Calculated properties

When a surface O atom (bonded to 3 Cu, and to Si of the adsorbate; level with the adsorbate-free surface's top heavy atom) beside reacted SiMe3Cl (split into C3H9Si (on Cu and O) and Cl (on Cu)) on bare Cu2O(111) (coverage 0.81 per nm²) is calculated with r2SCAN+rVV10 (remark: another termination may be more stable; the surface is metastable, as it has a lower form; includes a rearrangement of the slab; other products may be lower), the length of the shortest oxygen–copper bond is 1.90 Å, the longest O–Cu bond is 1.96 Å and the r(O_surf–Si_ads) is 1.69 Å.